Calculated properties

OH/Si(111) at 1 ML coverage (one OH on every topmost Si), etch step (*Si)3Si(OH) + HF(g) + H2O(g) → (*Si)2SiF(OH) + *SiH + H2O(g) (HF breaking the Si-Si back bond, with H2O as the proton's relay), 1.15 nm² cell by transition-state theory on RPBE//r2SCAN+rVV10 (remark: r2SCAN+rVV10 missed its lab check on barriers; a higher saddle may lie on the way) -> log10 of the rate constant of crossing the barrier in s⁻¹ (from the adsorbed state, 25 °C) -24.2, log10 of the rate constant of crossing the barrier in s⁻¹ (from the adsorbed state, 250 °C) -8.3, log10 of the rate constant of crossing the barrier in s⁻¹ (from the adsorbed state, 600 °C) 0.2
otherwise H-terminated Ge(110), reaction Ga(CH3)2* + H* → GaCH3* + CH4(g) (elimination from an adsorbed fragment; the group's CH3 leaves with the other site's H) at two bonded surface atoms (Ge-Ga(CH3)2 and Ge-H), 1.36 nm² cell by transition-state theory on HSE06-D3(BJ)//r2SCAN+rVV10 (remark: not checked against measurements) -> log10 of the rate constant of crossing the barrier in s⁻¹ (300 °C) -3.3, log10 of the rate constant of crossing the barrier in s⁻¹ (400 °C) -0.9, log10 of the rate constant of crossing the barrier in s⁻¹ (500 °C) 0.9
clean Pt(111), reaction W(CO)5* → W(CO)4* + CO* (further dissociation; following W(CO)6 → W(CO)5* + CO*; the grafted W is bonded to four Pt of the surface), 1.07 nm² cell by transition-state theory on RPBE//r2SCAN+rVV10 (remark: not checked against measurements; its electronic state is in doubt) -> log10 of the rate constant of crossing the barrier in s⁻¹ (100 °C) 11.2, log10 of the rate constant of crossing the barrier in s⁻¹ (200 °C) 11.5, log10 of the rate constant of crossing the barrier in s⁻¹ (300 °C) 11.7, log10 of the rate constant of crossing the barrier in s⁻¹ (400 °C) 11.9
hydroxylated α-quartz SiO2(0001) (9.7 geminal silanols/nm²), etch step (*O)2SiF2 + HF(g) + MeOH(g) → (*O)SiF3 + *OH + CH3OH(g) (HF breaking the Si-O back bond, with MeOH as the proton's relay), 1.44 nm² cell by transition-state theory on RPBE//r2SCAN+rVV10 (remark: r2SCAN+rVV10 missed its lab check on barriers; a higher saddle may lie on the way; a lower path may exist; this method's largest rise lies between other states) -> log10 of the rate constant of crossing the barrier in s⁻¹ (from the adsorbed state, 25 °C) -25.3, log10 of the rate constant of crossing the barrier in s⁻¹ (from the adsorbed state, 250 °C) -9.6, log10 of the rate constant of crossing the barrier in s⁻¹ (from the adsorbed state, 600 °C) -1.2
α-Al2O3(0001) bearing 15.3 bridging OH per nm² (hydroxylated), reaction O-H* + (O)2GaMe* → (O)3Ga* + CH4 (later ligand exchange; following O-H* + GaMe3 → O-GaMe2* + CH4 and then O-H* + O-GaMe2* → (O)2GaMe* + CH4; the grafted Ga is bonded to two O and one OH of the surface), 1.37 nm² cell by transition-state theory on rev-vdW-DF2//r2SCAN+rVV10 (remark: r2SCAN+rVV10 missed its lab check on barriers) -> log10 of the rate constant of crossing the barrier in s⁻¹ (100 °C) -6.5, log10 of the rate constant of crossing the barrier in s⁻¹ (200 °C) -2.4, log10 of the rate constant of crossing the barrier in s⁻¹ (300 °C) 0.3, log10 of the rate constant of crossing the barrier in s⁻¹ (400 °C) 2.2
AlN (000-1) surface, 2×2, Al adatoms, otherwise adsorbate-free, reaction GaCl3(g) → GaCl2* + Cl* (dissociative adsorption; GaCl2 goes to the N rest atom and Cl to the Al adatom) at an adatom and the nearest rest atom (bare Al and bare N), 1.00 nm² cell by transition-state theory on r2SCAN+rVV10 (remark: this method missed its lab check on barriers) -> log10 of the rate constant of crossing the barrier in s⁻¹ (from the adsorbed state, 1100 °C) 11.5, log10 of the rate constant of crossing the barrier in s⁻¹ (from the adsorbed state, 1350 °C) 11.9, log10 of the rate constant of crossing the barrier in s⁻¹ (from the adsorbed state, 1600 °C) 12.2
clean (001) surface of silicon with 2×1 periodicity, reaction PH3(g) → PH2* + H* (dissociative adsorption) at neighbouring atoms of two dimers in one row (bare Ge and bare Ge), 2.36 nm² cell by transition-state theory on r2SCAN+rVV10 (remark: this method missed its lab check on barriers; a state with two lone dangling bonds may have a lower, spin-polarized form; the adsorbed state is at another site) -> log10 of the rate constant of crossing the barrier in s⁻¹ (from the adsorbed state, 400 °C) 6.8, log10 of the rate constant of crossing the barrier in s⁻¹ (from the adsorbed state, 600 °C) 8.1, log10 of the rate constant of crossing the barrier in s⁻¹ (from the adsorbed state, 800 °C) 8.9, log10 of the rate constant of crossing the barrier in s⁻¹ (from the adsorbed state, 1000 °C) 9.5
O-terminated TiN(111) (O in all next-layer N positions) with H on one O in three, reaction O-H* + Si2Cl6 → O-Si(SiCl3)Cl2* + HCl (first ligand exchange; SiCl3 = trichlorosilyl), 0.93 nm² cell by transition-state theory on r2SCAN+rVV10 (remark: this method missed its lab check on barriers) -> log10 of the rate constant of crossing the barrier in s⁻¹ (from the adsorbed state, 300 °C) 2.9, log10 of the rate constant of crossing the barrier in s⁻¹ (from the adsorbed state, 400 °C) 4.2
Mo(110) with 3.6 Cl per nm² on its terrace, etch step *MoCl + *Cl → MoCl2(g) (the Mo is an adatom, and takes Cl from the terrace), 1.12 nm² cell by transition-state theory on RPBE//r2SCAN+rVV10 (remark: not checked against measurements; a higher saddle may lie on the way; the products lie above the transition state) -> log10 of the rate constant of crossing the barrier in s⁻¹ (25 °C) 8.6, log10 of the rate constant of crossing the barrier in s⁻¹ (250 °C) 10.5, log10 of the rate constant of crossing the barrier in s⁻¹ (600 °C) 11.5
InAs (110) surface, no adsorbates, etch step *AsH2 + *AsH → *As + AsH3(g) (AsH3 forming from AsH2 and a neighbouring AsH; once the site has reacted with 3 HBr), 1.57 nm² cell by transition-state theory on HSE06-D3(BJ)//r2SCAN+rVV10 (remark: not checked against measurements; a higher saddle may lie on the way; the initial surface may have a lower form) -> log10 of the rate constant of crossing the barrier in s⁻¹ (25 °C) -10.6, log10 of the rate constant of crossing the barrier in s⁻¹ (250 °C) -0.2, log10 of the rate constant of crossing the barrier in s⁻¹ (600 °C) 5.4
hydroxylated β-Ga2O3(010) with 5.8 terminal and 5.8 bridging OH/nm², reaction O-H* + AlCl3 → O-AlCl2* + HCl (first ligand exchange), 1.37 nm² cell by transition-state theory on rev-vdW-DF2//r2SCAN+rVV10 (remark: r2SCAN+rVV10 missed its lab check on barriers; a lower path may exist; the products lie above the transition state; the saddle may be that of another motion) -> log10 of the rate constant of crossing the barrier in s⁻¹ (from an intermediate, 100 °C) 1.4, log10 of the rate constant of crossing the barrier in s⁻¹ (from an intermediate, 200 °C) 4.1, log10 of the rate constant of crossing the barrier in s⁻¹ (from an intermediate, 300 °C) 5.8, log10 of the rate constant of crossing the barrier in s⁻¹ (from an intermediate, 400 °C) 7.0
β-Si3N4(0001) with 6.0 NH2 and 6.0 NH per nm², etch step (*N)2(*NH)SiF + HF(g) + HF(g) → (*N)2SiF2···*NH2 + HF(g) (HF adding across the Si-N back bond (to *NH), with a second HF as the proton's relay), 1.50 nm² cell by transition-state theory on rev-vdW-DF2//r2SCAN+rVV10 (remark: r2SCAN+rVV10 missed its lab check on barriers; a higher saddle may lie on the way; the products lie above the transition state) -> log10 of the rate constant of crossing the barrier in s⁻¹ (from the adsorbed state, 25 °C) -7.0, log10 of the rate constant of crossing the barrier in s⁻¹ (from the adsorbed state, 250 °C) 1.2, log10 of the rate constant of crossing the barrier in s⁻¹ (from the adsorbed state, 600 °C) 5.6
bare Al(111), reaction AlMe2(OiPr) → AlMe(OiPr)* + Me* (dissociative adsorption), 1.10 nm² cell by transition-state theory on r2SCAN+rVV10 (remark: this method missed its lab check on barriers) -> log10 of the rate constant of crossing the barrier in s⁻¹ (from the adsorbed state, 100 °C) 4.0, log10 of the rate constant of crossing the barrier in s⁻¹ (from the adsorbed state, 200 °C) 5.9, log10 of the rate constant of crossing the barrier in s⁻¹ (from the adsorbed state, 300 °C) 7.1, log10 of the rate constant of crossing the barrier in s⁻¹ (from the adsorbed state, 400 °C) 7.9
amorphous HfO2 with 6.7 F per nm², ligand transfer F* + GaCl3 → Cl* + GaFCl2, which hands Cl to a top Hf atom (originally bonded to 5 F and 1 O), 1.19 nm² cell by transition-state theory on ωB97M-V//r2SCAN+rVV10 (remark: r2SCAN+rVV10 missed its lab check on barriers; a higher saddle may lie on the way; a lower path may exist; one patch of a glass that a learned potential made; the barrier may be largely the molecule's release from another site; the products lie above the transition state; the surface is metastable, as it has a lower form) -> log10 of the rate constant of crossing the barrier in s⁻¹ (from the adsorbed state, 150 °C) 4.2, log10 of the rate constant of crossing the barrier in s⁻¹ (from the adsorbed state, 250 °C) 5.7, log10 of the rate constant of crossing the barrier in s⁻¹ (from the adsorbed state, 350 °C) 6.7
otherwise bare Ge(001)-(2×1), reaction Cl* + H* → HCl(g) (recombinative desorption) at facing atoms of two dimer rows (Ge-Cl and Sn-H), 2.56 nm² cell by transition-state theory on r2SCAN+rVV10 (remark: this method missed its lab check on barriers; the products lie above the transition state) -> log10 of the rate constant of crossing the barrier in s⁻¹ (300 °C) 4.2, log10 of the rate constant of crossing the barrier in s⁻¹ (400 °C) 5.5, log10 of the rate constant of crossing the barrier in s⁻¹ (500 °C) 6.5
amorphous Ta2O5 with 4.7 OH/nm², reaction O-H* + O-AlMe(OiPr)* → (O)2Al(OiPr)* + CH4 (later ligand exchange; following O-H* + AlMe2(OiPr) → O-AlMe(OiPr)* + CH4; the grafted Al is bonded to one O and one OH of the surface), 1.27 nm² cell by transition-state theory on r2SCAN+rVV10 (remark: this method missed its lab check on barriers; may be largely strain; one patch of a glass that a learned potential made) -> log10 of the rate constant of crossing the barrier in s⁻¹ (100 °C) 1.7, log10 of the rate constant of crossing the barrier in s⁻¹ (200 °C) 3.9, log10 of the rate constant of crossing the barrier in s⁻¹ (300 °C) 5.4, log10 of the rate constant of crossing the barrier in s⁻¹ (400 °C) 6.4